Relaxed structures from a DFT study of Be on Si's site at the Si core of the basal 90° Shockley partial in SiC (P63mc)

They can include metastable forms and reference structures, such as a clean host or a free molecule. Learned potentials proposed many of the starting structures, and made any amorphous part.

The defect in the dipole's cell (BeC448Si447), relaxed in r2SCAN:
896
Lattice="19.5527 -20.1928 -1.5565 17.7566 20.1928 1.5522 0 0 12.3107" pbc="T T T"
Si 8.976 -2.385 -0.184
C 8.89 -5.502 -0.062
C 17.574 -17.967 -0.006
Si 19.368 -17.341 -0.003
C 19.45 -15.449 -0.006
Si 15.936 -14.795 -0.004
Si 21.241 -14.822 -0.008
C 15.967 -12.907 -0.007
C 21.281 -12.92 -0.011
Si 14.204 -12.274 -0.008
Si 19.511 -12.286 -0.009
Si 24.852 -12.305 -0.019
C 14.203 -10.403 -0.011
C 19.519 -10.396 -0.01
C 24.865 -10.396 -0.014
Si 12.428 -9.789 -0.013
Si 17.742 -9.765 -0.01
Si 23.086 -9.75 -0.012
Si 28.432 -9.755 -0.016
C 12.411 -7.916 -0.018
C 17.72 -7.874 -0.01
C 23.078 -7.842 -0.011
C 28.443 -7.831 -0.011
Si 8.883 -7.351 -0.035
Si 14.172 -7.282 -0.012
Si 19.492 -7.24 -0.01
Si 24.864 -7.184 -0.013
Si 30.235 -7.206 -0.013
C 14.131 -5.406 -0.009
C 19.437 -5.35 -0.01
C 24.836 -5.279 -0.011
C 30.269 -5.303 -0.012
Si 10.645 -4.886 -0.019
Si 5.409 -4.81 -0.02
Si 15.876 -4.748 -0.007
Si 21.206 -4.705 -0.013
Si 32.083 -4.699 -0.003
Si 26.629 -4.557 0.009
C 10.654 -3.055 -0.009
C 5.491 -2.924 -0.017
C 15.775 -2.857 -0.001
C 21.09 -2.809 -0.018
C 32.194 -2.794 0.008
Si 13.991 -2.254 0.002
Si 3.79 -2.237 0.014
Si 19.273 -2.2 -0.01
Si 30.383 -2.175 -0.037
Si 24.707 -2.138 0
C 13.787 -0.366 0.026
C 19.063 -0.313 -0.008
C 30.677 -0.256 -0.006
C 36.006 -0.305 0.003
C 26.556 -2.658 0.083
C 4.053 -0.344 0.075
Si 5.932 0.245 0.125
Si 11.993 0.229 0.071
Si 27.199 0.55 0.35
Si 9.407 0.206 1.203
C 8.072 -3.026 1.363
Si 25.1 0.536 1.395
C 8.967 2.096 1.414
C 20.227 -17.98 1.54
Si 22.037 -17.361 1.541
C 22.116 -15.465 1.532
C 16.802 -15.434 1.533
Si 18.582 -14.807 1.532
Si 23.918 -14.848 1.524
C 13.323 -12.883 1.531
C 18.62 -12.913 1.53
C 23.951 -12.938 1.522
Si 16.855 -12.28 1.53
Si 22.177 -12.292 1.527
C 11.548 -10.409 1.527
C 16.858 -10.399 1.528
C 22.19 -10.393 1.527
C 27.539 -10.408 1.522
Si 9.772 -9.804 1.523
Si 15.084 -9.776 1.528
Si 20.409 -9.759 1.529
Si 25.761 -9.748 1.524
C 9.765 -7.941 1.511
C 15.063 -7.894 1.526
C 20.392 -7.861 1.529
C 25.763 -7.828 1.527
Si 11.53 -7.323 1.526
Si 16.825 -7.256 1.529
Si 22.171 -7.221 1.527
Si 27.549 -7.176 1.528
C 6.257 -5.454 1.517
C 11.51 -5.463 1.53
C 16.774 -5.371 1.531
C 22.122 -5.327 1.528
C 27.559 -5.26 1.537
Si 8.03 -4.875 1.458
Si 13.243 -4.786 1.529
Si 18.53 -4.726 1.529
Si 23.901 -4.668 1.521
Si 29.384 -4.662 1.532
C 2.889 -2.869 1.545
C 13.169 -2.896 1.541
C 18.415 -2.832 1.53
C 23.777 -2.773 1.523
C 29.457 -2.764 1.537
Si 6.373 -2.356 1.528
Si 11.398 -2.31 1.526
Si 16.614 -2.217 1.539
Si 21.952 -2.179 1.523
Si 33.128 -2.191 1.541
Si 27.639 -2.11 1.549
C 21.715 -0.291 1.513
C 33.373 -0.29 1.53
Si 19.907 0.328 1.529
Si 35.17 0.334 1.54
C 14.383 2.177 1.548
C 19.728 2.221 1.536
C 24.91 2.389 1.544
Si 5.18 2.799 1.547
Si 10.752 2.758 1.515
Si 16.155 2.821 1.543
Si 21.469 2.866 1.533
C 5.246 4.699 1.537
C 10.687 4.66 1.531
C 16.068 4.712 1.54
C 21.395 4.751 1.54
C 31.917 4.777 1.55
Si 7.055 5.311 1.51
Si 12.468 5.316 1.539
Si 17.837 5.355 1.539
Si 23.143 5.41 1.547
C 7.076 7.231 1.527
C 12.443 7.226 1.54
C 17.798 7.251 1.541
C 23.117 7.288 1.545
C 28.424 7.324 1.544
Si 10.653 7.856 1.538
Si 16.011 7.87 1.542
Si 21.339 7.891 1.542
Si 26.648 7.92 1.547
C 10.657 9.771 1.542
C 16.007 9.764 1.544
C 21.328 9.768 1.542
C 26.643 9.779 1.538
Si 14.228 10.401 1.544
Si 19.556 10.398 1.543
Si 24.866 10.387 1.539
C 14.252 12.308 1.548
C 19.572 12.288 1.546
C 24.866 12.253 1.535
Si 16.039 12.928 1.548
Si 21.347 12.901 1.543
C 21.39 14.783 1.545
C 11.157 -0.421 1.592
C 1.342 -0.316 1.558
C 16.397 -0.331 1.555
Si 3.151 0.304 1.572
Si 14.574 0.285 1.581
Si 29.931 0.384 1.566
C 3.349 2.195 1.555
C 30.082 2.283 1.568
Si 31.854 2.893 1.559
Si 26.653 3.002 1.602
C 26.659 4.855 1.573
Si 28.42 5.462 1.553
C 16.098 14.823 1.552
Si 17.892 15.449 1.553
C 18.007 17.346 1.56
Si 16.257 17.989 1.56
C 28.167 -0.238 1.72
C 6.744 -0.521 1.761
C 8.277 -0.525 2.473
Si 8.809 -2.356 2.906
Si 8.883 -7.337 3.046
C 8.879 -5.478 3.021
Si 10.619 -4.83 3.05
Si 24.691 -2.126 3.031
C 30.825 -0.256 3.044
C 24.416 -0.235 2.985
Si 22.562 0.36 3.037
Si 7.941 2.721 2.973
C 7.952 4.643 3.027
C 17.569 -17.966 3.075
Si 19.363 -17.341 3.076
C 19.448 -15.448 3.072
Si 15.946 -14.782 3.072
Si 21.239 -14.821 3.07
C 15.974 -12.899 3.07
C 21.279 -12.92 3.066
Si 14.207 -12.276 3.071
Si 19.51 -12.286 3.069
Si 24.854 -12.308 3.059
C 14.205 -10.405 3.068
C 19.519 -10.396 3.068
C 24.866 -10.397 3.063
Si 12.431 -9.794 3.066
Si 17.742 -9.766 3.068
Si 23.085 -9.753 3.066
Si 28.431 -9.757 3.063
C 12.418 -7.926 3.06
C 17.72 -7.874 3.068
C 23.077 -7.843 3.067
C 28.442 -7.829 3.071
Si 14.174 -7.283 3.064
Si 19.491 -7.24 3.068
Si 24.861 -7.193 3.064
Si 30.234 -7.208 3.076
C 14.134 -5.407 3.064
C 19.436 -5.351 3.069
C 24.834 -5.284 3.064
C 30.265 -5.292 3.088
Si 5.41 -4.816 3.066
Si 15.876 -4.746 3.07
Si 21.204 -4.706 3.065
Si 32.087 -4.704 3.079
Si 26.628 -4.615 3.063
C 5.497 -2.938 3.075
C 10.576 -2.936 3.056
C 15.772 -2.853 3.075
C 21.083 -2.813 3.064
C 32.185 -2.807 3.087
C 26.579 -2.683 3.072
Si 3.785 -2.247 3.084
Si 13.982 -2.248 3.084
Si 19.27 -2.2 3.069
Si 30.406 -2.128 3.073
C 13.702 -0.366 3.138
C 3.97 -0.348 3.115
C 19.057 -0.314 3.065
C 36.002 -0.304 3.09
Si 5.765 0.242 3.15
Si 0.504 0.321 3.103
Si 17.254 0.311 3.081
Si 32.565 0.354 3.075
C 6.066 2.132 3.07
C 11.663 2.12 3.086
C 17.072 2.204 3.078
C 22.353 2.248 3.074
C 32.708 2.251 3.087
C 27.523 2.379 3.141
Si 13.454 2.782 3.088
Si 18.826 2.843 3.073
Si 24.065 2.933 3.092
Si 34.483 2.87 3.086
Si 29.271 2.998 3.099
C 13.377 4.681 3.079
C 18.74 4.73 3.077
C 24.027 4.805 3.095
C 29.296 4.85 3.086
Si 9.757 5.281 3.065
Si 15.157 5.335 3.08
Si 20.498 5.375 3.077
Si 31.066 5.437 3.088
Si 25.775 5.454 3.103
C 9.757 7.208 3.075
C 15.122 7.238 3.081
C 20.462 7.264 3.08
C 25.766 7.318 3.089
Si 7.976 7.867 3.07
Si 13.332 7.86 3.081
Si 18.681 7.879 3.08
Si 23.99 7.91 3.083
Si 29.309 7.921 3.084
C 13.333 9.765 3.084
C 18.672 9.766 3.082
C 23.982 9.775 3.079
Si 11.552 10.418 3.082
Si 16.897 10.399 3.083
Si 22.209 10.394 3.08
C 11.571 12.337 3.088
C 16.919 12.297 3.086
C 22.217 12.273 3.081
Si 13.366 12.946 3.088
Si 18.699 12.919 3.086
Si 23.99 12.871 3.074
C 13.418 14.845 3.093
C 18.755 14.809 3.09
Si 20.539 15.429 3.087
Si 15.224 15.462 3.093
C 15.34 17.362 3.101
Si 18.912 17.978 3.1
Si 11.823 0.22 3.187
Si 27.87 0.562 3.425
Si 8.34 0.215 4.295
C 8.058 -3.005 4.497
Si 29.961 0.532 4.486
C 8.795 2.083 4.504
C 20.222 -17.978 4.615
Si 22.033 -17.358 4.616
C 22.114 -15.464 4.607
C 16.798 -15.437 4.612
Si 18.58 -14.809 4.612
Si 23.917 -14.847 4.599
C 13.319 -12.891 4.609
C 18.619 -12.914 4.609
C 23.951 -12.937 4.598
Si 16.855 -12.281 4.61
Si 22.177 -12.293 4.604
C 11.548 -10.411 4.605
C 16.858 -10.399 4.609
C 22.19 -10.393 4.605
C 27.538 -10.409 4.599
Si 9.772 -9.805 4.598
Si 15.084 -9.775 4.607
Si 20.409 -9.759 4.607
Si 25.76 -9.75 4.603
C 9.766 -7.943 4.584
C 15.062 -7.892 4.605
C 20.393 -7.859 4.607
C 25.76 -7.828 4.606
Si 11.529 -7.321 4.59
Si 16.825 -7.256 4.607
Si 22.172 -7.22 4.606
Si 27.545 -7.176 4.611
C 6.258 -5.46 4.599
C 11.508 -5.458 4.582
C 16.773 -5.371 4.608
C 22.127 -5.322 4.605
C 27.535 -5.245 4.621
Si 8.021 -4.866 4.557
Si 13.25 -4.797 4.603
Si 18.529 -4.726 4.608
Si 23.908 -4.667 4.602
Si 29.338 -4.612 4.611
C 2.892 -2.864 4.625
C 13.183 -2.918 4.612
C 18.414 -2.832 4.609
C 23.812 -2.761 4.592
C 29.339 -2.634 4.611
Si 11.417 -2.363 4.626
Si 6.377 -2.297 4.611
Si 16.615 -2.218 4.614
Si 21.956 -2.175 4.596
Si 33.125 -2.184 4.618
C 16.412 -0.331 4.62
C 21.703 -0.291 4.572
C 33.359 -0.287 4.627
Si 14.6 0.287 4.639
Si 19.899 0.328 4.596
Si 35.156 0.335 4.63
Si 25.112 0.388 4.582
C 3.363 2.19 4.64
C 14.399 2.18 4.622
C 19.72 2.221 4.611
C 24.952 2.29 4.623
C 30.136 2.386 4.626
Si 10.683 2.686 4.599
Si 5.2 2.784 4.631
Si 16.163 2.824 4.618
Si 21.459 2.867 4.609
Si 31.887 2.935 4.624
C 10.654 4.619 4.61
C 5.253 4.688 4.618
C 16.072 4.713 4.617
C 21.391 4.753 4.616
C 26.657 4.84 4.643
C 31.936 4.806 4.624
Si 7.062 5.297 4.589
Si 12.451 5.296 4.616
Si 17.839 5.357 4.617
Si 23.134 5.422 4.62
Si 28.42 5.451 4.631
C 7.078 7.223 4.605
C 12.435 7.215 4.618
C 17.799 7.252 4.619
C 23.112 7.295 4.621
C 28.423 7.317 4.625
Si 10.651 7.855 4.615
Si 16.013 7.87 4.619
Si 21.336 7.894 4.619
Si 26.648 7.921 4.624
C 10.657 9.771 4.619
C 16.008 9.764 4.621
C 21.326 9.77 4.619
C 26.643 9.779 4.615
Si 14.229 10.403 4.622
Si 19.555 10.398 4.621
Si 24.867 10.389 4.616
C 14.253 12.308 4.626
C 19.571 12.288 4.624
C 24.867 12.258 4.612
Si 16.04 12.928 4.626
Si 21.346 12.9 4.621
C 16.099 14.823 4.631
C 21.389 14.781 4.624
Si 17.893 15.45 4.631
C 18.008 17.349 4.639
Si 16.257 17.99 4.64
Si 27.379 -2.077 4.661
C 6.594 -0.401 4.691
C 1.354 -0.316 4.652
Si 3.177 0.299 4.674
Si 26.658 2.98 4.659
C 11.027 -0.534 4.836
C 26.883 -0.233 4.774
C 9.484 -0.554 5.513
Si 8.976 -2.385 5.971
Si 15.933 -14.796 6.148
Si 21.24 -14.823 6.148
C 15.965 -12.908 6.147
C 21.28 -12.921 6.145
Si 14.202 -12.278 6.147
Si 19.51 -12.287 6.146
Si 24.852 -12.306 6.137
C 14.202 -10.405 6.146
C 19.519 -10.396 6.146
C 24.864 -10.397 6.141
Si 12.428 -9.79 6.143
Si 17.742 -9.765 6.146
Si 23.084 -9.752 6.144
Si 28.432 -9.758 6.14
C 12.411 -7.917 6.137
C 17.72 -7.874 6.146
C 23.076 -7.843 6.145
C 28.442 -7.832 6.146
Si 8.883 -7.351 6.121
Si 14.172 -7.282 6.144
Si 19.492 -7.239 6.146
Si 24.86 -7.194 6.147
Si 30.234 -7.208 6.14
C 8.89 -5.502 6.093
C 14.131 -5.406 6.146
C 19.438 -5.35 6.146
C 24.829 -5.284 6.15
C 30.261 -5.291 6.137
Si 10.645 -4.886 6.137
Si 5.409 -4.81 6.136
Si 15.877 -4.748 6.148
Si 21.206 -4.704 6.144
Si 32.079 -4.696 6.148
C 10.654 -3.055 6.147
C 5.491 -2.924 6.139
C 21.087 -2.808 6.139
C 32.161 -2.788 6.146
Si 19.271 -2.199 6.146
Si 30.365 -2.125 6.142
C 19.063 -0.312 6.149
C 24.243 -0.259 6.095
C 30.635 -0.224 6.1
Si 22.493 0.352 6.124
Si 32.483 0.366 6.135
C 11.69 2.121 6.142
C 22.341 2.249 6.144
Si 7.952 2.725 6.092
Si 24.054 2.943 6.139
C 7.956 4.646 6.127
Si 9.758 5.284 6.145
Si 7.976 7.866 6.147
C 17.564 -17.967 6.153
Si 19.363 -17.342 6.154
C 19.447 -15.45 6.151
Si 26.621 -4.62 6.185
C 15.776 -2.857 6.154
C 26.565 -2.686 6.228
Si 13.991 -2.254 6.157
Si 3.791 -2.237 6.17
Si 24.648 -2.127 6.165
C 13.788 -0.366 6.181
C 4.053 -0.344 6.231
C 35.994 -0.304 6.169
Si 11.993 0.229 6.226
Si 0.491 0.323 6.179
Si 17.247 0.311 6.163
C 6.097 2.142 6.186
C 17.069 2.203 6.16
C 32.691 2.252 6.164
C 27.506 2.361 6.209
Si 13.466 2.794 6.152
Si 18.825 2.841 6.155
Si 34.475 2.867 6.165
Si 29.261 2.95 6.168
C 13.382 4.687 6.155
C 18.74 4.729 6.156
C 24.022 4.811 6.151
C 29.288 4.819 6.17
Si 15.16 5.338 6.155
Si 20.498 5.375 6.156
Si 31.059 5.425 6.162
Si 25.773 5.455 6.17
C 9.757 7.21 6.152
C 15.123 7.239 6.157
C 20.462 7.264 6.158
C 25.766 7.317 6.164
Si 13.333 7.859 6.156
Si 18.681 7.879 6.158
Si 23.989 7.91 6.16
Si 29.308 7.921 6.161
C 13.334 9.763 6.159
C 18.672 9.766 6.16
C 23.982 9.775 6.156
Si 11.554 10.413 6.159
Si 16.897 10.399 6.161
Si 22.209 10.394 6.158
C 11.575 12.329 6.164
C 16.92 12.297 6.165
C 22.217 12.273 6.159
Si 13.368 12.945 6.166
Si 18.699 12.919 6.164
Si 23.991 12.868 6.153
C 13.42 14.845 6.172
C 18.755 14.81 6.168
Si 20.54 15.431 6.166
Si 15.225 15.462 6.17
C 15.335 17.362 6.176
Si 18.914 17.979 6.181
Si 5.932 0.245 6.281
Si 27.163 0.543 6.471
Si 9.407 0.206 7.358
C 8.073 -3.026 7.519
Si 8.03 -4.875 7.613
Si 25.064 0.55 7.552
C 8.967 2.096 7.569
C 20.225 -17.981 7.695
Si 22.037 -17.361 7.696
C 22.115 -15.466 7.688
C 16.795 -15.437 7.689
Si 18.579 -14.809 7.688
Si 23.918 -14.849 7.679
C 13.318 -12.894 7.687
C 18.618 -12.914 7.686
C 23.951 -12.938 7.678
Si 16.852 -12.284 7.685
Si 22.177 -12.293 7.683
C 11.548 -10.412 7.683
C 16.857 -10.401 7.685
C 22.19 -10.394 7.683
C 27.539 -10.408 7.678
Si 9.772 -9.805 7.679
Si 15.083 -9.777 7.684
Si 20.409 -9.76 7.684
Si 25.76 -9.75 7.681
C 9.765 -7.942 7.667
C 15.063 -7.895 7.682
C 20.391 -7.861 7.684
C 25.762 -7.83 7.684
Si 11.53 -7.324 7.682
Si 16.825 -7.256 7.684
Si 22.17 -7.222 7.685
Si 27.549 -7.181 7.692
C 6.257 -5.454 7.672
C 11.51 -5.464 7.685
C 16.773 -5.371 7.686
C 22.12 -5.328 7.684
C 27.556 -5.267 7.702
Si 13.243 -4.786 7.684
Si 18.53 -4.726 7.685
Si 23.899 -4.67 7.692
Si 29.38 -4.666 7.695
C 2.889 -2.869 7.7
C 13.169 -2.896 7.696
C 18.415 -2.832 7.687
C 23.774 -2.773 7.688
C 29.448 -2.764 7.7
Si 6.374 -2.356 7.683
Si 11.398 -2.31 7.681
Si 16.614 -2.217 7.695
Si 21.948 -2.178 7.685
Si 33.11 -2.188 7.691
C 11.157 -0.421 7.747
C 1.341 -0.316 7.714
C 16.397 -0.331 7.711
C 21.705 -0.29 7.683
C 33.312 -0.284 7.688
Si 3.15 0.304 7.728
Si 14.574 0.285 7.737
Si 19.901 0.328 7.693
Si 35.142 0.336 7.7
Si 29.899 0.395 7.677
C 3.349 2.195 7.711
C 14.383 2.177 7.704
C 19.726 2.221 7.693
C 30.073 2.28 7.709
C 24.9 2.401 7.692
Si 5.18 2.799 7.702
Si 10.753 2.758 7.671
Si 16.155 2.821 7.699
Si 21.467 2.867 7.689
Si 31.849 2.893 7.699
Si 26.639 3.019 7.714
C 5.246 4.698 7.693
C 10.687 4.66 7.686
C 16.068 4.712 7.696
C 21.394 4.753 7.696
C 31.912 4.775 7.703
C 26.656 4.861 7.719
Si 7.055 5.31 7.665
Si 12.469 5.316 7.694
Si 17.837 5.355 7.695
Si 23.141 5.412 7.699
Si 28.42 5.457 7.703
C 7.075 7.231 7.683
C 12.443 7.226 7.696
C 17.798 7.251 7.697
C 23.116 7.289 7.699
C 28.425 7.319 7.701
Si 10.653 7.855 7.693
Si 16.012 7.87 7.697
Si 21.338 7.891 7.697
Si 26.648 7.919 7.702
C 10.657 9.771 7.697
C 16.007 9.764 7.699
C 21.328 9.768 7.697
C 26.643 9.778 7.693
Si 14.228 10.401 7.7
Si 19.556 10.398 7.699
Si 24.866 10.387 7.694
C 14.253 12.307 7.704
C 19.572 12.288 7.701
C 24.866 12.253 7.691
Si 16.04 12.928 7.704
Si 21.347 12.901 7.699
C 16.098 14.824 7.708
C 21.39 14.783 7.701
Si 17.892 15.449 7.708
C 18.005 17.348 7.715
Si 16.254 17.99 7.715
Si 27.629 -2.14 7.788
C 28.147 -0.254 7.823
C 6.745 -0.521 7.916
C 8.278 -0.525 8.629
Si 8.809 -2.356 9.062
Si 7.941 2.721 9.128
C 17.564 -17.967 9.229
Si 19.362 -17.341 9.231
C 19.446 -15.449 9.227
Si 15.939 -14.791 9.229
Si 21.238 -14.821 9.225
C 15.967 -12.906 9.226
C 21.278 -12.92 9.222
Si 14.203 -12.28 9.226
Si 19.509 -12.287 9.224
Si 24.854 -12.308 9.214
C 14.204 -10.408 9.223
C 19.518 -10.396 9.223
C 24.866 -10.398 9.22
Si 12.431 -9.794 9.22
Si 17.741 -9.767 9.224
Si 23.086 -9.752 9.221
Si 28.432 -9.755 9.22
C 12.418 -7.927 9.215
C 17.719 -7.875 9.223
C 23.077 -7.844 9.222
C 28.442 -7.831 9.229
Si 8.883 -7.338 9.201
Si 14.174 -7.283 9.219
Si 19.491 -7.24 9.223
Si 24.863 -7.19 9.224
Si 30.234 -7.207 9.231
C 8.879 -5.478 9.176
C 14.134 -5.407 9.219
C 19.435 -5.352 9.224
C 24.834 -5.287 9.224
C 30.267 -5.302 9.238
Si 5.41 -4.816 9.222
Si 10.619 -4.83 9.205
Si 15.876 -4.746 9.225
Si 21.203 -4.707 9.223
Si 32.081 -4.7 9.232
Si 26.627 -4.576 9.242
C 5.497 -2.938 9.23
C 10.576 -2.936 9.212
C 15.772 -2.853 9.231
C 21.084 -2.813 9.223
C 32.191 -2.794 9.229
C 26.556 -2.683 9.218
Si 3.785 -2.247 9.239
Si 13.982 -2.248 9.24
Si 19.27 -2.201 9.227
Si 24.733 -2.141 9.198
C 19.054 -0.315 9.225
C 30.683 -0.255 9.239
C 35.993 -0.303 9.24
C 24.442 -0.229 9.159
Si 17.253 0.311 9.239
Si 22.567 0.363 9.203
Si 32.533 0.37 9.242
C 6.066 2.132 9.225
C 11.663 2.12 9.242
C 17.072 2.204 9.235
C 22.355 2.251 9.23
C 32.684 2.253 9.246
Si 13.454 2.782 9.244
Si 18.826 2.843 9.231
Si 24.062 2.946 9.246
Si 34.476 2.87 9.242
Si 29.257 2.968 9.229
C 7.952 4.643 9.182
C 13.377 4.681 9.235
C 18.741 4.731 9.233
C 24.026 4.812 9.249
C 29.285 4.822 9.244
Si 9.758 5.281 9.22
Si 15.156 5.335 9.236
Si 20.498 5.376 9.234
Si 31.057 5.425 9.239
C 9.757 7.208 9.231
C 15.122 7.238 9.236
C 20.462 7.265 9.235
C 25.768 7.316 9.245
Si 7.977 7.866 9.225
Si 13.332 7.86 9.237
Si 18.681 7.879 9.235
Si 23.99 7.909 9.239
Si 29.307 7.92 9.24
C 13.332 9.765 9.239
C 18.672 9.766 9.237
C 23.983 9.774 9.234
Si 11.552 10.418 9.237
Si 16.897 10.399 9.238
Si 22.209 10.394 9.236
C 11.57 12.338 9.24
C 16.919 12.298 9.242
C 22.217 12.273 9.236
Si 13.365 12.949 9.241
Si 18.699 12.919 9.241
Si 23.99 12.871 9.23
C 18.754 14.809 9.245
C 13.414 14.85 9.243
Si 20.539 15.429 9.242
Si 15.22 15.465 9.246
C 15.328 17.368 9.247
Si 30.384 -2.178 9.275
C 13.702 -0.366 9.294
C 3.971 -0.348 9.27
Si 5.766 0.242 9.304
Si 11.823 0.22 9.342
Si 0.5 0.321 9.255
C 27.492 2.37 9.263
Si 25.776 5.453 9.258
Si 18.911 17.979 9.255
Si 27.559 0.552 9.364
Si 8.34 0.215 10.45
C 9.766 -7.944 10.74
Si 11.529 -7.321 10.745
C 11.508 -5.458 10.738
Si 8.021 -4.866 10.712
C 8.058 -3.005 10.652
C 23.818 -2.761 10.749
C 21.71 -0.292 10.73
Si 25.159 0.428 10.743
C 8.795 2.083 10.659
Si 7.062 5.297 10.744
C 20.225 -17.979 10.768
Si 22.035 -17.358 10.77
C 22.115 -15.464 10.762
C 16.796 -15.437 10.767
Si 18.58 -14.809 10.767
Si 23.917 -14.847 10.754
C 13.319 -12.892 10.766
C 18.618 -12.914 10.764
C 23.951 -12.937 10.754
Si 16.853 -12.283 10.765
Si 22.177 -12.292 10.759
C 11.548 -10.411 10.759
C 16.857 -10.4 10.763
C 22.19 -10.393 10.76
C 27.538 -10.409 10.755
Si 9.772 -9.806 10.754
Si 15.083 -9.775 10.761
Si 20.41 -9.759 10.762
Si 25.762 -9.746 10.758
C 15.062 -7.892 10.76
C 20.393 -7.86 10.762
C 25.764 -7.827 10.761
Si 16.825 -7.256 10.762
Si 22.173 -7.219 10.761
Si 27.546 -7.159 10.767
C 6.258 -5.46 10.754
C 16.772 -5.371 10.763
C 22.126 -5.323 10.761
C 27.544 -5.239 10.777
Si 13.25 -4.798 10.759
Si 18.529 -4.726 10.763
Si 23.911 -4.663 10.758
Si 29.349 -4.584 10.771
C 2.891 -2.864 10.78
C 13.183 -2.918 10.768
C 18.413 -2.833 10.765
C 29.439 -2.694 10.774
Si 11.417 -2.363 10.782
Si 6.377 -2.297 10.766
Si 16.615 -2.218 10.77
Si 21.97 -2.179 10.753
Si 33.125 -2.193 10.774
Be 27.338 -2.073 10.816
C 6.594 -0.401 10.846
C 1.356 -0.317 10.802
C 16.41 -0.331 10.777
C 33.347 -0.287 10.776
Si 3.178 0.299 10.827
Si 14.599 0.287 10.794
Si 19.903 0.327 10.754
Si 35.157 0.334 10.78
Si 30.121 0.514 10.781
C 3.364 2.189 10.794
C 14.399 2.18 10.777
C 19.724 2.221 10.768
C 24.951 2.311 10.777
C 30.078 2.335 10.792
Si 10.683 2.686 10.754
Si 5.2 2.784 10.786
Si 16.163 2.824 10.774
Si 21.463 2.867 10.767
Si 31.876 2.923 10.787
Si 26.66 2.981 10.832
C 10.654 4.619 10.766
C 5.253 4.688 10.773
C 16.072 4.714 10.773
C 21.393 4.754 10.772
C 26.661 4.836 10.797
C 31.917 4.789 10.783
Si 12.451 5.296 10.771
Si 17.839 5.357 10.772
Si 23.136 5.423 10.779
Si 28.42 5.446 10.791
C 7.078 7.223 10.76
C 12.435 7.215 10.773
C 17.799 7.252 10.774
C 23.113 7.296 10.777
C 28.425 7.312 10.779
Si 10.651 7.856 10.77
Si 16.013 7.87 10.774
Si 21.336 7.894 10.775
Si 26.649 7.918 10.781
C 10.657 9.772 10.774
C 16.007 9.765 10.776
C 21.327 9.77 10.775
C 26.643 9.776 10.771
Si 14.228 10.404 10.777
Si 19.555 10.398 10.776
Si 24.867 10.388 10.772
C 14.252 12.31 10.78
C 19.571 12.288 10.779
C 24.868 12.257 10.768
Si 16.039 12.93 10.78
Si 21.346 12.9 10.777
C 16.096 14.826 10.783
C 21.389 14.781 10.779
Si 17.891 15.451 10.785
C 18.003 17.35 10.792
Si 16.251 17.99 10.79
C 27.051 -0.183 10.906
C 11.026 -0.534 10.992
C 9.484 -0.554 11.669
C 24.291 -0.257 12.236
Si 7.952 2.725 12.247
Si 0.497 0.322 12.329
Si 17.247 0.31 12.318
Si 22.522 0.352 12.267
Si 32.537 0.363 12.319
C 6.097 2.142 12.341
C 11.689 2.121 12.297
C 17.07 2.203 12.315
C 22.351 2.248 12.3
C 32.687 2.25 12.322
Si 13.466 2.795 12.307
Si 18.827 2.841 12.31
Si 24.062 2.944 12.307
Si 34.479 2.868 12.323
C 7.956 4.646 12.282
C 13.382 4.687 12.31
C 18.741 4.729 12.311
C 24.026 4.811 12.311
C 29.29 4.819 12.329
Si 9.758 5.284 12.3
Si 15.159 5.338 12.31
Si 20.499 5.375 12.312
Si 25.778 5.448 12.334
Si 31.056 5.425 12.327
C 9.758 7.21 12.308
C 15.123 7.239 12.312
C 20.462 7.264 12.314
C 25.768 7.313 12.32
Si 7.977 7.867 12.302
Si 13.333 7.859 12.311
Si 18.681 7.879 12.314
Si 23.991 7.908 12.316
Si 29.308 7.921 12.317
C 13.334 9.763 12.314
C 18.672 9.766 12.315
C 23.983 9.773 12.312
Si 11.554 10.415 12.314
Si 16.897 10.399 12.316
Si 22.21 10.393 12.313
C 11.576 12.328 12.319
C 16.919 12.298 12.319
C 22.217 12.272 12.314
Si 13.366 12.947 12.32
Si 18.699 12.919 12.318
Si 23.991 12.868 12.309
C 13.419 14.847 12.324
C 18.754 14.81 12.322
Si 20.539 15.431 12.321
Si 15.223 15.463 12.325
C 15.338 17.364 12.33
Si 18.913 17.979 12.334
C 27.505 2.377 12.388
Si 29.245 2.953 12.364
